Calculations on an isolated sheet of AlInO₃ (two monolayers stacked with a 180° twist, oxygen above aluminum) with PBE+D3(BJ) (remark: doubtful) yield an IP of 7.90 eV.
Calculations on Fe4Co2AgAu (Pmmm) (1 + 1 superlattice) with EAM (force field) (remark: doubtful: it relaxed to a cell whose proportions differ from the given one's by over 8%) yield a cell volume per atom of 13.0 Å^3/atom.
Calculations on Au₃Pd₃Ir₄ (No. 47) (1/1 superlattice) with PBEsol yield a mean nearest-neighbour (NN) distance of gold for a coordination number of 12 of 2.788 Å.
Calculations on La₂Y₂SbBi₃ (No. 123) (1/1 superlattice) with PBE yield a cell volume per atom of 33.8 Å^3/atom.
With SCAN, we obtain for InTlCs₂Cl₆ (No. 225) (1/1 superlattice) a cell volume per atom of 33.6 Å^3/atom.
Calculations on TiSiGe₂ (No. 115) (1/1 superlattice) with PBE yield a formation energy per atom of 0.35 eV/atom.
Calculations on LiNaSe₂ (No. 156) with PBEsol yield a density of 3.556 g/cc, a mean nearest-neighbour distance of 2.651 Å, a lattice parameter a of 4.419 Å, a c of 10.38 Å and a mean nearest-neighbour (NN) distance of selenium for a coordination number of 7 of 2.806 Å.
Calculations on AlAg (Pbcm) (2 + 2 superlattice) with r²SCAN yield a density of 6.855 g/cc, a mean nearest-neighbour distance of 2.706 Å, a lattice parameter a of 5.509 Å, a b-axis lattice constant of 4.948 Å, a c of 9.586 Å and a mean nearest-neighbour (NN) distance of silver for a coordination number of 12 of 2.865 Å.
Calculations on AuLiMg₂ (No. 225) (1/1 superlattice) with PBEsol yield a density of states N(E) averaged over approximately EF ± 0.4 eV of 0.324 states/eV per atom.
With PET-OMat-S (machine-learned potential), we obtain for NiCoSi₂Ge₂ (No. 99) (1/1 superlattice) a formation energy per atom of -0.28 eV/atom.
Calculations on ZrNbTi2Ge4 (P2/m) (2 + 2 superlattice) with PBEsol yield a mean nearest-neighbour (NN) distance of zirconium for a coordination number of 12 of 2.930 Å and a mean nearest-neighbour (NN) distance of niobium for a coordination number of 12 of 2.895 Å.
With RPBE, we obtain for Ni₂SeS (No. 187) (1/1 superlattice) a cell volume per atom of 15.0 Å^3/atom.
Calculations on FeMgS₂O₈ (No. 12) (1/1 superlattice) with PBEsol yield a total magnetic moment per atom of 0.33 μB/atom.
Calculations on an isolated sheet of MoSTe with PBE+D3(BJ) (remark: doubtful) yield a CBM depth below vacuum of 4.76 eV.
Calculations on Mg₃AsP (No. 111) (2/2 superlattice) with PBEsol yield a density of 2.653 g/cc, a mean nearest-neighbour distance of 2.611 Å, a lattice parameter a of 6.070 Å, a c of 12.15 Å, a mean nearest-neighbour (NN) distance of arsenic for a coordination number of 6 of 2.656 Å and a mean nearest-neighbour (NN) distance of phosphorus for a coordination number of 6 of 2.604 Å.
With WC, we obtain for NbZrC₂ (No. 123) a density of states N(E) averaged over approximately EF ± 0.4 eV of 0.314 states/eV per atom.
With PET-OMat-S (machine-learned potential), we obtain for NiMnIn₂ (No. 123) an elastic constant C44 of 52.26 GPa, a largest normal-mode wavenumber at the simulation cell's Brillouin-zone center of 190.9 cm-1, an isotropic Poisson ratio (VRH) of 0.303, a longitudinal sound speed in the polycrystalline material of 3.755 km/s, a vt (polycrystal) of 1.998 km/s and a ΘD (elastic) of 260.6 K.
With rev-vdW-DF2, we obtain for PdBrCl (No. 9) (1/1 superlattice) a cell volume per atom of 25.4 Å^3/atom.
With PBE, we obtain for ZnCdTi2C2Se2 (Pmm2) (2 + 2 superlattice) a theoretical VBM–CBM gap of 0.00 eV.
With vdW-DF-cx, we obtain for ZrTiN2 (P4/nmm) (4 + 4 superlattice) a density of states N(E) averaged over approximately EF ± 0.4 eV of 0.382 states/eV per atom.
With PBE, we obtain for MoZrN₂ (No. 187) a density of 6.912 g/cc, a mean nearest-neighbour distance of 2.110 Å, a lattice parameter a of 3.655 Å, a c of 4.468 Å and a mean nearest-neighbour (NN) distance of molybdenum for a coordination number of 5 of 2.160 Å.
With Stillinger-Weber (force field), we obtain for ZnCd₂S₂Te (No. 44) a bulk modulus B0 of 65 GPa.
Calculations on Ge₂SiCAs₄O₂ (No. 1) (1/1 superlattice) with PBEsol yield a me* of 0.41 m_0.
Calculations on an isolated sheet of CdBr₂ (parallel-stacked bilayer, Br on top of Cd) with rev-vdW-DF2 yield a CBM depth below vacuum of 4.43 eV.